DFT results

We ran DFT-r2SCAN on RhRu2Sc3 (space group P4/mmm) and found that its ρλ along the worst axis is 10.4 ×10⁻¹⁶ Ω m². When Co3CuRb2F12 (space group P-1) is calculated with r2SCAN+U shifted to the HSE06 gap, the refractive index at 589 nm at 59° to the c axis is 0.65, the refractive index at 589 nm at 58° to the c axis is 1.33 and the real part of the refractive index at 589 nm with the electric field 43° off the b axis is 1.63. When CaB2C (space group P42/mbc) is calculated with DFT-r2SCAN, the main component V_zz of the EFG tensor at Ca is -1.54 ×10²¹ V/m², the η_Q(Ca) is 0.71, the abs(C_Q) for Ca is 1.52 MHz, the highest ν_NQR(Ca) is 0.309 MHz, the main component V_zz of the EFG tensor at C is 3.49 ×10²¹ V/m² and the η_Q(C) is 0.03. When Sc2S3O9 (space group P63/m) is calculated with DFT-r2SCAN, the volume per atom is 15.3 Å3/atom.